Within GGA-PBEsol, a neutral Zn vacancy defect in ZnSiO3 [Imm2] (30-atom supercell) is found to have an average outward displacement of the defect's nearest neighbors of 0.097 Å and a maximum host-atom displacement of 0.195 Å. Within GGA-PBE, a (001)-oriented rutile RuO2 surface (6.2 Å thick) is found to have an E_surf of 1.62 J/m².